scalar-relativistic ωB97M-V gives an isolated system of one neutral lanthanum atom and one neutral thallium atom (lowest electronic state found, relative to the separate atoms) (remark: not checked against measurements) a pair interaction energy at an interatomic distance of 0.9 Å of 588.2 eV, a pair interaction energy at an interatomic distance of 1 Å of 371.5 eV and a pair interaction energy at an interatomic distance of 1.1 Å of 238.2 eV.